Calculated properties

| crystal | symmetry | case | functional | static ε_r | expt. |
|---|---|---|---|---|---|
| SiO₂ | P2₁/c, no. 14 | +1.5% equibiaxial strain in (100), other strain components zero | DFT-r2SCAN | 3.8 | unstrained SiO2 (amorphous, fused silica): static permittivity 3.78 |
| LiC2HO2 | P-1 | +1.5% uniaxial strain along [100] | DFT-r2SCAN | 4.4 | - |
| ZnMgCd₂S₂Se₂ | Pm, no. 6 | - | r²SCAN+D3(BJ) | 8.4 | - |
| MgZn4Se5 | I-4m2 | - | DFT-PBEsol | 9.7 | - |
| Zn₃CaBa₂O₃S₃ | R3, no. 146 | - | DFT-PBEsol | 12.1 | - |
| BeSe | P4₂/mnm, no. 136 | - | DFT (LDA) | 7.4 | - |
| Sc₂MgSiN₄ | I4̄2m, no. 121 | - | r²SCAN+D3(BJ)-ATM | 10.8 | - |
| CsIBr₆ | R3̄m, no. 166 | at the lattice parameters of CsICl₆ | DFT-r2SCAN | 13.1 | - |